Q: What does HSE12 give for F6 Na1 Os1 [R-3m, rhombohedral]?
A: The lowest Γ-point phonon frequency excluding acoustic modes (imaginary reported as negative) is -80.85 cm⁻¹.

Task: estimate the DD-r²SCANH result for Cd3 Mg1 Se6 Zn2 [P3m1, trigonal] (biaxially strained by +2.4% in the (11-20) plane).
Answer: calculated E_gap 2.04 eV

Task: estimate the PET-MAD-S 1.6 (machine-learned potential) result for In5Ga2As3P4 [R3m].
Answer: average volume per atom 25.3 A^3/atom

Task: estimate the GGA-PBEsol result for Au1 K5 P2 [R-3m, rhombohedral].
Answer: electron band mass 0.26 m0